Computed values

With r2SCAN+rVV10, we obtain for a Tb6FeSb2(11-20) slab (space group P-62m) (terminated by Tb over 2 Tb and, on the other side, terminated by 2 Tb over FeSb2) a mean surface energy of 1.12 J/m² and a mean tensile surface stress averaged over directions of 1.0 N/m. With r²SCAN, we obtain for a CoNi5(1 0 0) slab (space group P4/mmm) (terminated by 2 Ni (out of 3 Ni) over CoNi2 and, on the other side, terminated by Ni (out of 3 Ni) over CoNi2) a mean surface energy of 2.56 J/m² and a mean tensile surface stress averaged over directions of 1.7 N/m. With r²SCAN, we obtain for a Mo2Ir3B5(0 3 1) slab (space group Imm2) (terminated by Ir over B, Ir, B, Ir and 2 B and, on the other side, terminated by B over Mo) a mean surface energy of 3.25 J/m² and a mean tensile surface stress averaged over directions of 1.8 N/m. Calculations on the (01-1) surface of Ba3SrMo4O16 (space group P1) (ending in 2 Ba over 2 O and, on the other side, ending in BaSr over 2 O) with r²SCAN yield a mean surface energy of 0.55 J/m² and a mean tensile surface stress averaged over directions of 0.1 N/m.